Calculated properties

## diffusion of carbon along the Σ3 (112)[1-10] symmetrical tilt grain boundary in face-centered cubic rhodium
GGA-PBEsol results
remark: the same calculation in r2SCAN missed its lab check
activation energy for diffusion along [1-10] (including any defect formation energy): 0.56 eV
activation energy for diffusion along [11-1] (including any defect formation energy): 2.18 eV
minimum activation energy over directions, referenced to bulk diffusion: -1.26 eV
lowest grain-boundary diffusion activation energy relative to bulk, including the segregation energy: -1.80 eV

## O diffusing through the bulk of bcc Nb
GGA-PBEsol results
remark: the same calculation in r2SCAN missed its lab check
overall diffusion activation energy (migration plus any defect formation): 1.08 eV

## Ru diffusion along the coincidence interface of Cu(111) with two sheets of graphene, 12:13 surface unit cell match, twist angle 16.1°, graphene strain -1.5% and -1.5%
RPBE+D4 results
remark: the same calculation in r2SCAN missed its lab check; an idealized interface
activation energy for diffusion along [-101] (including any defect formation energy): 2.29 eV
activation energy for diffusion along [1-21] (including any defect formation energy): 2.29 eV

## Al diffusion along the Cu(111)/Ta-terminated WC-type TaN(0001) coincidence interface, periodic interface cell with 4:3 surface cells, 30° between the lattices, TaN strain -0.6% × -0.6%
RPBE results
remark: the same calculation in r2SCAN missed its lab check; an idealized interface
activation energy for diffusion along [-101] (including any defect formation energy): 1.01 eV
activation energy for diffusion along [1-21] (including any defect formation energy): 1.01 eV
minimum activation energy over directions, referenced to bulk diffusion: -0.63 eV
lowest grain-boundary diffusion activation energy relative to bulk, including the segregation energy: -0.82 eV

## Co atom migration along the coincidence-matched Rh(111)/TiN(111) heterointerface with Ti-terminated TiN, periodic interface cell with 16:13 surface cells, 13.9° between the lattices, TiN strain -0.4% × -0.4%
r²SCAN results
remark: this method missed its lab check; an idealized interface
activation energy for diffusion along [-101] (including any defect formation energy): 3.13 eV
activation energy for diffusion along [1-21] (including any defect formation energy): 3.13 eV
minimum activation energy over directions, referenced to bulk diffusion: -0.31 eV
lowest grain-boundary diffusion activation energy relative to bulk, including the segregation energy: -0.33 eV

## Hf diffusion along the Σ3 (111)[1-10] symmetric tilt grain boundary in fcc Cu
r²SCAN results
remark: this method missed its lab check
activation energy for diffusion along [1-10] (including any defect formation energy): 1.60 eV
activation energy for diffusion along [11-2] (including any defect formation energy): 1.60 eV
minimum activation energy over directions, referenced to bulk diffusion: -0.04 eV
lowest grain-boundary diffusion activation energy relative to bulk, including the segregation energy: 0.01 eV

## V diffusion along the (10-12)[1-210] symmetric tilt grain boundary in hcp Ru
r²SCAN results
remark: this method missed its lab check
activation energy for diffusion along [1-210] (including any defect formation energy): 3.88 eV
activation energy for diffusion along [10-1-1] (including any defect formation energy): 4.16 eV

## Ge self-diffusion along the Σ9 (221)[1-10] symmetric tilt grain boundary in diamond-cubic Ge, charge state 0
r²SCAN results
remark: not checked against measurements
activation energy for diffusion along [1-10] (including any defect formation energy): 3.22 eV
activation energy for diffusion along [11-4] (including any defect formation energy): 3.42 eV

## H grain-boundary diffusion in the Σ = 11 (113)[1-10] symmetric tilt GB of FCC Ir
RPBE results
remark: the same calculation in r2SCAN missed its lab check
activation energy for diffusion along [1-10] (including any defect formation energy): 0.15 eV
activation energy for diffusion along [33-2] (including any defect formation energy): 0.54 eV
minimum activation energy over directions, referenced to bulk diffusion: -0.16 eV
lowest grain-boundary diffusion activation energy relative to bulk, including the segregation energy: -0.55 eV

## S diffusion along the coincidence interface of Ru(0001) with Si-terminated 3C-SiC(111), periodic interface cell with 4:3 surface cells, 30° between the lattices, SiC strain 1.4% × 1.4%
r²SCAN results
remark: this method missed its lab check; an idealized interface
activation energy for diffusion along [2-1-10] (including any defect formation energy): 2.17 eV
activation energy for diffusion along [01-10] (including any defect formation energy): 2.17 eV
minimum activation energy over directions, referenced to bulk diffusion: -0.82 eV
lowest grain-boundary diffusion activation energy relative to bulk, including the segregation energy: -2.25 eV